{"compound": "amorphous SiO2 with 4.1 Si-CH3 per nm²", "system": "recoil ejection of Si from the surface, kick along the outward normal to the Si atom, which has 4 Si-O bonds to the surface and lies 5.60 Å below the highest atom, 1.45 nm² cell at 0 K, one trajectory after a recoil of 28.22 eV", "method": "r²SCAN molecular dynamics", "remark": "a learned potential made the glass", "Si height change z(117.99 fs) − z(0) [Å]": 6.50, "Si height change z(135.99 fs) − z(0) [Å]": 7.02}